Computed values

formula  symmetry  case  method  remark  computed band gap [eV]
Sn3NO4F3  R3  at 2.5 GPa  r²SCAN  doubtful: two programs disagree under PBEsol  1.55
RuCoNiAl3  P4mm  -2% biaxial strain in the (001) plane  HSE  -  0.00